DFT results

C18H17IO3 (space group P21) by r²SCAN+rVV10 shifted to the HSE06 gap -> RI at 589 nm (along b) 1.72, index of refraction at 589 nm along a principal axis tilted 40° from a 1.79, index of refraction at 589 nm for light polarized 38° from the c-axis 2.01
ZrSeS (space group P3m1) by r²SCAN+rVV10 shifted to the HSE06 gap -> ordinary index no at 589 nm (E ⊥ c) 4.65, c-axis refractive index at 589 nm 3.33
Ba2FeInO5 (space group Imma) by r²SCAN+U shifted to the HSE06 gap -> index of refraction for a-polarized light (589 nm) 2.06, RI at 589 nm (along b) 2.09, c-axis refractive index at 589 nm 2.07
Ta2W2O11 (space group R-3m) by r²SCAN+rVV10 shifted to the HSE06 gap -> ordinary index no at 589 nm (E ⊥ c) 2.05, c-axis refractive index at 589 nm 2.08
Ruddlesden-Popper Ba2PbO4 (space group I4/mmm) by r²SCAN shifted to the HSE06 gap -> ordinary index no at 589 nm (E ⊥ c) 2.14, c-axis refractive index at 589 nm 2.24
SrAg2SiF8 (space group P2/m) by r²SCAN shifted to the HSE06 gap -> index of refraction at 589 nm for light polarized 24° from the c-axis 1.51, index of refraction at 589 nm along a principal axis tilted 29° from a 1.53, RI at 589 nm (along b) 1.53
C18H16N2O (space group P-1) by r²SCAN+rVV10 shifted to the HSE06 gap -> index of refraction at 35° to the b-axis for a wavelength of 589 nm 1.62, index of refraction at 589 nm along a principal axis tilted 38° from a 1.89, index of refraction at 589 nm for light polarized 46° from the c-axis 2.46
RbBiAuCl6 (space group C2) by r²SCAN+rVV10 shifted to the HSE06 gap -> index of refraction at 589 nm along a principal axis tilted 41° from a 1.82, index of refraction at 36° to the b-axis for a wavelength of 589 nm 1.94, index of refraction at 54° to the b-axis for a wavelength of 589 nm 1.96
K2SrPaSe4 (space group P2/m) by r²SCAN+rVV10 shifted to the HSE06 gap -> index of refraction at 589 nm for light polarized 37° from the c-axis 2.10, RI at 589 nm (along b) 2.22, index of refraction at 589 nm along a principal axis tilted 19° from a 2.25
RbAuBr4 (space group P2_1/c) by r²SCAN+rVV10 shifted to the HSE06 gap -> index of refraction at 589 nm for light polarized 8° from the c-axis 2.25, RI at 589 nm (along b) 2.41, index of refraction at 589 nm approximately perpendicular to the bc-plane 2.61 [experimental value: RbAuBr4 (phase not stated): refractive index = 2.02 (at 589 nm, middle principal value)]
Rb3Tl3SnO8 (space group R-3m) by r²SCAN shifted to the HSE06 gap -> ordinary index no at 589 nm (E ⊥ c) 2.14, c-axis refractive index at 589 nm 1.98
C18H10F2N2O (space group P-1) by r²SCAN+rVV10 shifted to the HSE06 gap -> index of refraction at 589 nm along a principal axis tilted 36° from a 1.65, index of refraction at 10° to the b-axis for a wavelength of 589 nm 2.00, index of refraction at 589 nm for light polarized 52° from the c-axis 2.13
CsMgCd3As3 (space group Pmm2) by r²SCAN+rVV10 shifted to the HSE06 gap -> index of refraction for a-polarized light (589 nm) 3.82, RI at 589 nm (along b) 3.71, c-axis refractive index at 589 nm 3.65
Cs4V2O3(SO4)4 (space group P-1) by r²SCAN shifted to the HSE06 gap -> index of refraction at 589 nm for light polarized 29° from the c-axis 1.69, index of refraction at 589 nm along a principal axis tilted 45° from a 1.73, index of refraction at 34° to the b-axis for a wavelength of 589 nm 1.73
ZrTe5 (space group Cm) by r²SCAN shifted to the HSE06 gap+SOC -> index of refraction for a-polarized light (589 nm) 4.00, RI at 589 nm (along b) 3.62, refractive index n for 589 nm light polarised normal to (001) 3.68
Fr2TlAs (space group Amm2) by r²SCAN+rVV10 shifted to the HSE06 gap -> index of refraction for a-polarized light (589 nm) 2.92, RI at 589 nm (along b) 2.51, c-axis refractive index at 589 nm 3.02
TlMgTiCl6 (space group Cc) by r²SCAN+U+rVV10 shifted to the HSE06 gap -> RI at 589 nm (along b) 1.85, index of refraction at 589 nm along a principal axis tilted 9° from a 1.86, RI at 589 nm (close to the ab-plane normal) 1.88
WBrCl3 (space group P-1) by r²SCAN+U+rVV10 shifted to the HSE06 gap -> index of refraction at 589 nm for light polarized 35° from the c-axis 2.12, index of refraction at 589 nm along a principal axis tilted 39° from a 2.47, index of refraction at 50° to the b-axis for a wavelength of 589 nm 2.73
Ba2PtSe (space group R-3m) by r²SCAN+rVV10 shifted to the HSE06 gap -> ordinary index no at 589 nm (E ⊥ c) 3.25, c-axis refractive index at 589 nm 3.46
BaSrSiSe4 (space group P2_1/m) by r²SCAN+rVV10 shifted to the HSE06 gap -> index of refraction at 589 nm approximately perpendicular to the bc-plane 2.39, RI at 589 nm (along b) 2.40, index of refraction at 589 nm for light polarized 7° from the c-axis 2.44
LaH(CN2) (space group P2_1/m) by r²SCAN shifted to the HSE06 gap -> index of refraction at 589 nm for light polarized 46° from the c-axis 1.94, RI at 589 nm (along b) 2.06, index of refraction at 589 nm along a principal axis tilted 32° from a 2.62
Na2NpCl6 (space group P42/mnm) by r²SCAN+rVV10 shifted to the HSE06 gap -> ordinary index no at 589 nm (E ⊥ c) 1.71, c-axis refractive index at 589 nm 1.73
GaCrTe3 (space group Pnma) by r²SCAN+rVV10 shifted to the HSE06 gap -> index of refraction for a-polarized light (589 nm) 3.82, RI at 589 nm (along b) 3.62, c-axis refractive index at 589 nm 3.71
LaPI (space group C2/m) by r²SCAN+rVV10 shifted to the HSE06 gap -> index of refraction at 589 nm for light polarized 40° from the c-axis 2.77, RI at 589 nm (along b) 2.80, index of refraction at 589 nm along a principal axis tilted 23° from a 3.02
NaSmCoWO6 (space group P2_1) by r²SCAN+U shifted to the HSE06 gap -> index of refraction at 589 nm for light polarized 11° from the c-axis 2.17, index of refraction at 589 nm along a principal axis tilted 10° from a 2.22, RI at 589 nm (along b) 2.24
BaZn2P2 (space group P-3m1) by r²SCAN shifted to the HSE06 gap -> ordinary index no at 589 nm (E ⊥ c) 3.75, c-axis refractive index at 589 nm 4.24
Cs2(O2)Br (space group C2/m) by r²SCAN+rVV10 shifted to the HSE06 gap -> index of refraction at 589 nm along a principal axis tilted 39° from a 1.56, index of refraction at 589 nm for light polarized 46° from the c-axis 1.57, RI at 589 nm (along b) 1.64
TlSrPuBr6 (space group P-31c) by r²SCAN+rVV10 shifted to the HSE06 gap -> ordinary index no at 589 nm (E ⊥ c) 1.79, c-axis refractive index at 589 nm 1.77
BaLaCuTe3 (space group Pnma) by r²SCAN+rVV10 shifted to the HSE06 gap -> index of refraction for a-polarized light (589 nm) 3.26, RI at 589 nm (along b) 3.23, c-axis refractive index at 589 nm 3.10
NaAg2RhF6 (space group R-3) by r²SCAN shifted to the HSE06 gap -> ordinary index no at 589 nm (E ⊥ c) 1.71, c-axis refractive index at 589 nm 1.69
InTeF (space group P21/m) by r²SCAN+rVV10 shifted to the HSE06 gap -> index of refraction at 589 nm along a principal axis tilted 11° from a 2.41, index of refraction at 589 nm for light polarized 32° from the c-axis 3.12, RI at 589 nm (along b) 3.38
SrSbS2F (space group P-1) by r²SCAN+rVV10 shifted to the HSE06 gap -> RI at 589 nm (close to the ab-plane normal) 2.47, RI at 589 nm (along b) 2.92, index of refraction at 589 nm along a principal axis tilted 7° from a 3.19